Computed values

Q: What does LDA give for Bi_{Sn} in anatase-type tin(IV) oxide (1 in every 10 substituted)?
A: The substitution energy is 2.7 eV.

Q: What does PET-OMAD-S (machine-learned potential) give for W_{Ta} in monoclinic TiTaSi₄ [C2] (1 in every 5 substituted)?
A: The substitution energy is 1.1 eV.